Simulation summary

| Formula | Space group | System | Theory | Remark | Electron work function [eV] |
|---|---|---|---|---|---|
| Sc3Ru2Co(010) surface | No. 65 | film thickness 19.9 Å | GGA-PBEsol | - | 4.3 |
| Zr3ZnIn2 | P4/mmm | (110) surface, 8.7 Å film | OFR2 | - | 3.8 |
| ScZrIn | - | (100)-cut slab, around 8 angstroms thick, outermost indium swapped out for gallium | HISS+SOC | - | 3.2 |
| Ru2Co2NiSi10 | - | (110) film, about 9 Å thick (on the ordered crystal's own axes) | HSE | doubtful: this k-mesh is coarse for a metal | 5.0 |
| Ti6Ga2As | P-62m | (10-10) surface, 18.1 Å film | rMS-RPBEl | - | 3.9 |
| MgLaIrSi2(100) surface | No. 119 | film thickness 8.2 Å | GGA-PBEsol | - | 3.6 |
| Y4RuIr2(0001) surface | No. 166 | film thickness 15.5 Å | HSE | - | 2.8 |
| MoRhCo2(11-20) surface | No. 156 | film thickness 8.0 Å | GGA-PBEsol | - | 4.3 |
| SrIn5 | P6/mmm | (10-10) surface, 4.5 Å film | HSEsol | doubtful | 4.2 |
| CrRh5(010) surface | No. 65 | film thickness 16.8 Å | GGA-PBEsol | - | 5.0 |
| FePd3Au(001) surface | No. 15 | film thickness 4.5 Å | HSE | - | 5.0 |
| HfTiTaPd(110) surface | No. 99 | film thickness 4.6 Å | mBEEF | - | 4.0 |
| RhCu5Al6(010) surface | No. 65 | film thickness 18.9 Å | GAM | - | 4.6 |
| CaMgSbI | - | Bi substituting for Ca in a sheet, 1 in 8 | DFT-LDA | doubtful | 4.4 |
| SmCoSb2 | P4/nmm | (100) surface, 8.6 Å film | GGA-PBEsol | - | 3.7 |
| Au3Ag5(100) surface | No. 119 | film thickness 8.1 Å | HISS | - | 4.2 |